First-principles data

Ta4Nb5 (P-3m1), (10-10) surface, 12.0 Å film by DFT-HSE06 (remark: doubtful: it includes the strain energy of another functional's geometry) => γ_surf 2.68 J/m²
NiNb2Si2 (C2/m) by DFT-r2SCAN => lattice parameter along the a axis 8.541 angstrom, lattice constant b 5.038 angstrom, cell parameter along the c axis 3.627 angstrom, D_calc 7.066 g/cc, mean NN distance 2.415 angstrom, mean Nb–neighbor distance (15 nearest neighbors) 2.913 angstrom
ZnPd4La (Cmmm), neutral missing palladium atom (v_{Pd}) (8-fold site), relative to the pure elements, supercell of 36 atoms by DFT-r2SCAN => E_f 1.73 eV
ZnBeS2(110) surface (I-42d), 5.4 Å slab by MS0 => calculated direct gap E_g,dir 3.222 eV
SnGeS4 (I-4) by DFT-r2SCAN => calculated E_gap 2.61 eV
K2NaInSb2 (Cmce), neutral Sb vacancy (9-fold site), 24-atom cell by DFT-PBEsol (remark: doubtful: the moment doesn't fit the electron count, so bands are partly filled on this k-mesh) => total spin moment per cell 0.644 μB, maximum spin magnetic moment on a single atom 0.059 μB
Zn3Cu2Ag (P4/mmm) by HISS => density of states N(E) averaged over approximately E_F ± 0.4 eV 0.179 states/eV per atom
Rh2CaO6 (P-31m), neutral missing rhodium atom (v_{Rh}), 27-atom supercell by HSEsol => total spin moment per cell 15 μB, maximum spin magnetic moment on a single atom 1.189 μB
AlNbTiN (P-6m2), neutral niobium-on-aluminum antisite (Nb_{Al}) (next to 6 Al and 6 Nb), 32-atom supercell by DFT-r2SCAN => density of states N(E) averaged over approximately E_F ± 0.4 eV 0.442 states/eV per atom
MoCo2Al (P4/mmm) by MS1 => density of states N(E) averaged over approximately E_F ± 0.2 eV 0.320 states/eV per atom, Fermi velocity averaged over the Fermi surface 5.681 10⁵ m/s
NbCl3Br (C2/m) by r2SCAN+D3(BJ) => lattice parameter along the a axis 12.09 angstrom, lattice constant b 6.920 angstrom, cell parameter along the c axis 8.222 angstrom
wolframite-type nickel(II) tungstate, hydrogen substituting for oxygen (H_{O}) (next to 1 Ni and 2 W), dopant: H, 12.5% by DFT-PBEsol (remark: not the ground state) => total spin moment per cell 3 μB, maximum spin magnetic moment on a single atom 1.356 μB